Computed values

Calculations on VCo₂Ge [Fm3̄m, No. 225] (P = 8 GPa) with r2SCAN yield a D(E) averaged from about 0.2 eV below to about 0.2 eV above EF of 0.674 states/eV per atom, an average electron speed at the Fermi level of 2.244 10⁵ m/s, a spin polarization near EF of 99.97 % and a max. atomic spin moment ms of 1.148 Bohr magnetons.